Crystal & Case & Functional & Remark & Result \\
\hline
Mo(C$_{6}$H$_{6}$)$_{2}$/SiH$_{3}$Cl thermal ALD process for MoSi$_{2}$ on Si-terminated hexagonal MoSi$_{2}$(10$\bar{1}$1) & doses: 10 Pa for 2 s then 100 Pa for 10 s, with 5 s purges & a mean-field microkinetic model on rev-vdW-DF2 (worse than guessing on published processes) & this model missed its lab check; the model has no sink for the precursor's carbon, so any that stays limits growth; some by-products' volatility is assumed; no growth of MoSi2, with solid SiC favoured; that may be false, as this functional puts deposition too far uphill; not yet steady & net Mo growth per cycle (300 °C) 0.011 atoms/nm²; net Si growth per cycle (300 °C) 0.021 atoms/nm² \\
thermal ALD of Mo$_{2}$N by sequential MoOCl$_{4}$ and then NH$_{3}$ exposures on Mo/N-terminated β-phase Mo$_{2}$N(001) & doses: 10 Pa for 2 s then 100 Pa for 10 s, with 5 s purges & a mean-field microkinetic model on optB88-vdW//rev-vdW-DF2 (worse than guessing on published processes) & this model missed its lab check; the model lacks some of a nitride's states, so a lack of growth may be false; saturation is unsure, as dense layers rebuild the surface; no growth of Mo2N, with solid MoCl3 favoured; that may be false, as this functional puts deposition too far uphill & net Mo growth per cycle (100 °C) 0.00 atoms/nm²; net N growth per cycle (100 °C) 0.00 atoms/nm²; net Mo growth per cycle (200 °C) 0.00 atoms/nm²; net N growth per cycle (200 °C) 0.00 atoms/nm² \\
thermal ALD of Mo on Mo(110) from MoCp2Cl2, then O2, then H2 & doses: 10 Pa for 2 s then 100 Pa for 10 s then 100 Pa for 10 s, with 5 s purges & a mean-field microkinetic model on rev-vdW-DF2 (worse than guessing on published processes) & this model missed its lab check; the precursor already loosens a ligand as it lands; the model has no sink for the precursor's carbon, so any that stays limits growth; saturation is unsure, as dense layers rebuild the surface; no growth of Mo, with solid MoO2 favoured; that may be false, as this functional puts deposition too far uphill & net Mo growth per cycle (200 °C) 0.00 atoms/nm²; net Mo growth per cycle (300 °C) 0.00 atoms/nm²; net Mo growth per cycle (400 °C) 0.00 atoms/nm² \\
Mo$_{5}$Si$_{3}$-on-Mo$_{5}$Si$_{3}$(110) thermal ALD (Si termination, Mo(N(CH$_{3}$)$_{2}$)4 first, SiH$_{3}$N(CH$_{3}$)$_{2}$ second) & doses: 10 Pa for 2 s then 100 Pa for 10 s, with 5 s purges & a mean-field microkinetic model on RPBE//rev-vdW-DF2 (worse than guessing on published processes) & this model missed its lab check; growth from the precursor alone may be false; the model has no sink for the precursor's carbon, so any that stays limits growth; saturation is unsure, as dense layers rebuild the surface; no growth of Mo5Si3; that may be false, as this functional puts deposition too far uphill & net Mo growth per cycle (400 °C) 0.00 atoms/nm²; net Si growth per cycle (400 °C) 0.00 atoms/nm² \\